DFT results

gas-phase dissociative electron attachment e⁻ + OsCp → Os⁻ + Cp / r2SCAN-D4//ωB97X-D3(BJ) (remark: not checked against measurements; a structure keeps a stray imaginary mode) / thermodynamic threshold energy at 0 K 2.33 eV